Task: estimate the r2SCAN result for RaMnPoO₆ (P312, trigonal).
Answer: conduction-band effective mass parallel to the ab plane 0.82 m₀ and electron effective mass along c 1.6 m₀